First-principles data

orthorhombic AuIn4Sr (space group Cmcm, no. 63) | r2SCAN meta-GGA | L* 86 | redness (a*) 2 | b* (CIELAB color) 1 | CIELAB chroma 2
tetragonal Mg2Pd2RhZn5 (space group P4/mbm, no. 127) | r2SCAN meta-GGA | L* 80 | redness (a*) -2 | b* (CIELAB color) 1 | CIELAB chroma 2
orthorhombic NbP2Rh (space group Pnma, no. 62) | r2SCAN meta-GGA | L* 73 | redness (a*) 0.00 | b* (CIELAB color) -3 | CIELAB chroma 3
cubic AlCaMgSr (space group F-43m, no. 216) | r2SCAN meta-GGA | L* 84 | redness (a*) -4 | b* (CIELAB color) -2 | CIELAB chroma 4
orthorhombic SScSe2 (space group Cmcm, no. 63) | r2SCAN+rVV10 | L* 79 | redness (a*) 12 | b* (CIELAB color) 9 | CIELAB chroma 15
tetragonal Ba2Pd4SnZn3 (space group P-4m2, no. 115) | r2SCAN meta-GGA | L* 82 | redness (a*) -2 | b* (CIELAB color) 10 | CIELAB chroma 11
orthorhombic Hf2SbSc (space group Cmcm, no. 63) | r2SCAN meta-GGA | L* 72 | redness (a*) 5 | b* (CIELAB color) -1 | CIELAB chroma 5
cubic FeO6RhSr2 (space group Fm-3m, no. 225) | r2SCAN+U | L* 50 | redness (a*) 4 | b* (CIELAB color) 0.00 | CIELAB chroma 4